{"compound": "GeSiO4", "space_group": "C2221", "system": "+1% biaxial strain in the (010) plane, other dimensions held", "method": "PBEsol", "lowest optical phonon at the zone centre (negative if imaginary) [cm⁻¹]": 55.20}
{"compound": "L12 LaPb3", "method": "PBEsol", "lowest optical phonon at the zone centre (negative if imaginary) [cm⁻¹]": 58.90}
{"compound": "α-beryllium chloride", "space_group": "#72", "method": "rev-vdW-DF2", "lowest optical phonon at the zone centre (negative if imaginary) [cm⁻¹]": 76.75}
{"compound": "trigonal MgBe2P2", "space_group": "#164", "method": "PBE", "lowest optical phonon at the zone centre (negative if imaginary) [cm⁻¹]": 160.1, "mean electronic relative permittivity": 9.617, "long-wavelength refractive index (mean over directions)": 3.101, "birefringence (extraordinary less ordinary index)": 0.051}
{"compound": "rhombohedral ordered Ge0.25Si0.75", "space_group": "#160", "system": "at 1.5 GPa", "method": "PET-OMAD-S (machine-learned potential)", "lowest optical phonon at the zone centre (negative if imaginary) [cm⁻¹]": 81.17}
{"compound": "trigonal GaAlNP", "space_group": "#156", "method": "LDA", "lowest optical phonon at the zone centre (negative if imaginary) [cm⁻¹]": 63.74}
{"compound": "beta-gallium(II) sulfide", "system": "+3% biaxial strain in the (0001) plane", "method": "PBEsol+D3(BJ)", "lowest optical phonon at the zone centre (negative if imaginary) [cm⁻¹]": 29.06}
{"compound": "monoclinic HfSSe", "space_group": "#11", "system": "+1.6% uniaxial strain along [001], other dimensions held", "method": "SevenNet-l3i5+D3(BJ) (machine-learned potential)", "lowest optical phonon at the zone centre (negative if imaginary) [cm⁻¹]": 56.27}
{"compound": "SnGe", "space_group": "P63mc", "system": "+0.8% uniaxial strain along [11-20]", "method": "PBE", "lowest optical phonon at the zone centre (negative if imaginary) [cm⁻¹]": 37.63}
{"compound": "Cd4SeTe3", "space_group": "Pm", "method": "r2SCAN", "lowest optical phonon at the zone centre (negative if imaginary) [cm⁻¹]": 28.42}
{"compound": "Ni6SbSe2", "space_group": "I4mm", "method": "PET-OMat-S (machine-learned potential)", "lowest optical phonon at the zone centre (negative if imaginary) [cm⁻¹]": 67.72}
{"compound": "monoclinic In2Al3SbAs4", "space_group": "#8", "method": "PBE", "lowest optical phonon at the zone centre (negative if imaginary) [cm⁻¹]": 38.24}
{"compound": "trigonal MgCd3S2Se2", "space_group": "#156", "method": "PET-MAD-S 1.6 (machine-learned potential)", "lowest optical phonon at the zone centre (negative if imaginary) [cm⁻¹]": 30.62}
{"compound": "Pb2TiHfO6", "space_group": "P4/mmm", "method": "PBE", "lowest optical phonon at the zone centre (negative if imaginary) [cm⁻¹]": -271.6}
{"compound": "cubic Ge2ZrTiO6", "space_group": "#225", "method": "PBEsol", "lowest optical phonon at the zone centre (negative if imaginary) [cm⁻¹]": -259.0, "mean electronic relative permittivity": 9.050, "long-wavelength refractive index (mean over directions)": 3.008, "birefringence (extraordinary less ordinary index)": 0.000}
{"compound": "AlGa3P4", "space_group": "P-43m", "system": "on the lattice of AlIn3P4", "method": "PET-OMat-S (machine-learned potential)", "lowest optical phonon at the zone centre (negative if imaginary) [cm⁻¹]": 102.3}